{"formula": "monoclinic Ag1 As1 Cl6 Cs1", "sg": "C2", "xc": "HSE03", "remark": "without LO-TO splitting", "highest-frequency Γ mode without LO–TO splitting [cm⁻¹]": 321}
{"formula": "tetragonal tantalum germanide (Ta2Ge)", "sg": "I4/mmm", "xc": "DFT (r2SCAN)", "remark": "without LO-TO splitting", "highest-frequency Γ mode without LO–TO splitting [cm⁻¹]": 196}
{"formula": "rhombohedral tin mercury zinc sulfide (Sn2Hg2ZnS5)", "sg": "R3m", "xc": "DFT (PBEsol)", "remark": "without LO-TO splitting", "highest-frequency Γ mode without LO–TO splitting [cm⁻¹]": 300}
{"formula": "Ti2Rh4SiGe", "sg": "Cmmm", "xc": "hybrid DFT (HSE06)", "remark": "without LO-TO splitting", "highest-frequency Γ mode without LO–TO splitting [cm⁻¹]": 369}
{"formula": "tetragonal Ag1 Cs1 Po1", "sg": "P4/nmm", "case": "+1% biaxial strain in the (001) plane", "xc": "DFT (LDA)", "remark": "without LO-TO splitting", "highest-frequency Γ mode without LO–TO splitting [cm⁻¹]": 98}
{"formula": "Na2HgSiS4", "sg": "I-42m", "case": "on the lattice of Ag2HgSiS4", "xc": "DFT (PBEsol)", "remark": "without LO-TO splitting", "highest-frequency Γ mode without LO–TO splitting [cm⁻¹]": 544}
{"formula": "cubic nickel tin nitride (Ni3SnN)", "sg": "Pm-3m", "case": "+1.5% biaxial strain in the (111) plane", "xc": "DFT (r2SCAN)", "remark": "without LO-TO splitting", "highest-frequency Γ mode without LO–TO splitting [cm⁻¹]": 496}
{"formula": "tetragonal intermetallic Pt2CoAl3", "sg": "P4/mmm", "xc": "hybrid DFT (HSE06)", "remark": "without LO-TO splitting", "highest-frequency Γ mode without LO–TO splitting [cm⁻¹]": 388}
{"formula": "monoclinic tin cadmium sulfide (SnCdS2)", "sg": "C2", "xc": "DFT (PBEsol)", "remark": "without LO-TO splitting", "highest-frequency Γ mode without LO–TO splitting [cm⁻¹]": 261}
{"formula": "PdPbF6", "sg": "R-3", "case": "-2% biaxial strain in the (0001) plane", "xc": "PET-MAD-S 1.6+D3(BJ) (machine-learned potential)", "remark": "without LO-TO splitting", "highest-frequency Γ mode without LO–TO splitting [cm⁻¹]": 566}
{"formula": "cubic rubidium lithium indium fluoride (Rb2LiInF6)", "sg": "Fm-3m", "xc": "PET-OMAD-S (machine-learned potential)", "remark": "without LO-TO splitting", "highest-frequency Γ mode without LO–TO splitting [cm⁻¹]": 481}
{"formula": "In6BAs7", "sg": "R3m", "xc": "PET-MAD-S 1.6 (machine-learned potential)", "remark": "without LO-TO splitting", "highest-frequency Γ mode without LO–TO splitting [cm⁻¹]": 616}
{"formula": "cubic intermetallic MgTiCu2", "sg": "Fm-3m", "xc": "DFT (PBEsol)", "remark": "without LO-TO splitting", "highest-frequency Γ mode without LO–TO splitting [cm⁻¹]": 306}
{"formula": "tetragonal Ba2 O6 Sb1 Tl1", "sg": "I4/m", "case": "at 8 GPa", "xc": "HSE12s+SOC", "remark": "without LO-TO splitting", "highest-frequency Γ mode without LO–TO splitting [cm⁻¹]": 819}
{"formula": "monoclinic Ga3 In1 P3 Sb1", "sg": "Pm", "case": "+6.75% shear strain between [010] and [100]", "xc": "BEEF-vdW", "remark": "without LO-TO splitting", "highest-frequency Γ mode without LO–TO splitting [cm⁻¹]": 325}
{"formula": "orthorhombic CH3Cl", "sg": "Cmc21", "case": "at 3 GPa", "xc": "r2SCAN+D3(BJ)", "remark": "without LO-TO splitting", "highest-frequency Γ mode without LO–TO splitting [cm⁻¹]": 3212}
{"formula": "monoclinic hafnium titanium telluride (HfTiTe6)", "sg": "Pm", "xc": "r2SCAN+rVV10", "remark": "without LO-TO splitting", "highest-frequency Γ mode without LO–TO splitting [cm⁻¹]": 257}
{"formula": "rhombohedral LaC3O6H3", "sg": "R3m", "case": "on the lattice of LuC3O6H3", "xc": "DFT (r2SCAN)", "remark": "without LO-TO splitting", "highest-frequency Γ mode without LO–TO splitting [cm⁻¹]": 3117}
{"formula": "cubic intermetallic Zn3CdSn8", "sg": "Pm-3m", "xc": "hybrid DFT (HSE06)", "remark": "doubtful: differences from other cells or methods may come from unequal k-meshes, smearings or other settings; without LO-TO splitting", "highest-frequency Γ mode without LO–TO splitting [cm⁻¹]": 144}
{"formula": "tetragonal gold aluminum gallium sulfide (Au2AlGaS4)", "sg": "I-4", "xc": "DFT (r2SCAN)", "remark": "without LO-TO splitting", "highest-frequency Γ mode without LO–TO splitting [cm⁻¹]": 426}
{"formula": "rhombohedral Cd2 S3 Se2 Zn3", "sg": "R3m", "xc": "hybrid DFT (HSE06)", "remark": "without LO-TO splitting", "highest-frequency Γ mode without LO–TO splitting [cm⁻¹]": 323}
{"formula": "AgHg2AlS4", "sg": "I-42m", "xc": "DFT (r2SCAN)", "remark": "without LO-TO splitting", "highest-frequency Γ mode without LO–TO splitting [cm⁻¹]": 423}
{"formula": "CsKLi2ZrSe4", "sg": "P2", "case": "-3% uniaxial strain along [100], other dimensions held", "xc": "DFT (PBEsol)", "remark": "without LO-TO splitting", "highest-frequency Γ mode without LO–TO splitting [cm⁻¹]": 440}
{"formula": "Mg4Te3O", "sg": "P-43m", "xc": "DFT (LDA)", "remark": "without LO-TO splitting", "highest-frequency Γ mode without LO–TO splitting [cm⁻¹]": 406}